| Crystal | Case | Theory | Remark | Result |
|---|---|---|---|---|
| surface reaction CH₃CH(CH₃)CH₃* → CH₃CH(CH₂)CH₃* + H* over η2-CuAl(001) (Al/Cu termination, b < c < a setting) | - | optB88-vdW//rev-vdW-DF2 | not checked against measurements | ΔE_rxn (species adsorbed separately) -0.10 eV |
| hydrogenated a-Si containing 10 atomic percent hydrogen (represented by H₁₂Si₁₀₈) | reaction Si-H + HBr → Si-Br + H2 of one molecule with one Si-H bond, at one representative 1.5 Å bond, attacked Si with bond lengths Si–H 1.50 Å and Si–Si 2.33, 2.35 and 2.48 Å, leaving H bonded to 1 Si | r2SCAN+rVV10 | this method missed its lab check on reaction energies; a learned potential made the glass; some cells of the glass have a lower form | reaction energy (relative to the gas-phase molecule and pristine glass, by-product in the gas phase, negative if exothermic) -0.33 eV |